Computed values

* Co (space group Fm-3m), Ti-N pair (Ti on Co's site and interstitial N), 108-site supercell, 1.93 Å apart, sharing 4 host neighbours, N beside 5 Co: r2SCAN shortest N-Co interatomic distance 1.85 Å